Simulation summary

- near-interface oxygen vacancy in the a-Al2O3/ZnO(11-20) stack, 5.3 Å into the amorphous Al2O3 from interface 1, at a site bonded to 3 Al: TASK (remark: one site in one model; a metastable level in HSE06; not converged with the cell's size; the same calculation in HSE06 missed its lab check) transition level above valence band of ZnO (+1/0) 1.95 eV